Simulation summary

Formula; Functional; Remark; Energy of formation [eV per atom]
amorphous Si67Y33 oxynitride with 29% N; r²SCAN; a learned potential made the glass; -2.620
Si0.62Al0.38O1.626N0.122 glass; r²SCAN; a learned potential made the glass; -2.810